First-principles data

Crystal	Space group	Case	Functional	Remark	Result
NbMoSe2Te2	P-6m2	-	DFT-r2SCAN	-	density of states within about 0.4 eV of the Fermi level 0.604 states/eV per atom
HfTiF6	Fm-3m	Lu substituting for Hf, 1 in 4	DFT-r2SCAN	doubtful: the run may have ended in a false, metastable or unconverged electronic or spin state	density of states within about 0.4 eV of the Fermi level 0.380 states/eV per atom
TiCo3	P63/mmc	-	DFT-PBEsol	-	density of states within about 0.4 eV of the Fermi level 1.224 states/eV per atom; spin polarisation near the Fermi level -51.31 %; largest spin moment on one atom 1.085 μB
MgScAu4Zn2	R-3m	-	OFR2	-	density of states within about 0.4 eV of the Fermi level 0.346 states/eV per atom
Ru3PtNi3Ge4	P3m1	neutral Ni vacancy defect (site 3 of 3), 33-atom cell	HISS	-	density of states within about 0.4 eV of the Fermi level 0.445 states/eV per atom
Ni3CuAl4	Im-3m	Cd substituting for Al, 1 in 16	DFT-r2SCAN	-	density of states within about 0.4 eV of the Fermi level 0.356 states/eV per atom
HfIrGe	Pnma	-	HSEsol	-	density of states within about 0.4 eV of the Fermi level 0.431 states/eV per atom
Ir2AgZn9	P4/mmm	Cd substituting for Zn (site 1 of 4), 1 in 36	TASK	-	density of states within about 0.4 eV of the Fermi level 0.257 states/eV per atom